First-principles data

The reaction Ni* + 2 Cl* + THF(g) → Ni vacancy + NiCl2(THF)(g) at a top Ni atom (originally bonded to 5 Cl) on (10-14) NiCl2 (surface unit cell of 1.44 nm²) was studied in RPBE//r²SCAN+rVV10 (remark: not checked against measurements), where its overall energy of reaction per atom etched equals 1.00 eV.

The reaction Mo(CO)6 → Mo(CO)5* + CO* at a full inhibitor layer of N,N-dimethylaniline (bound by PhNMe2 → C8H10N* + ½ H2; 2.0 per nm²) on bare W(110) (1.48 nm² cell) was studied in r²SCAN+rVV10, where its dTS(Mo–C), reacting atoms equals 2.18 Å, its dTS(Mo–W), reacting atoms equals 5.28 Å and its dTS(C–W), reacting atoms equals 3.04 Å.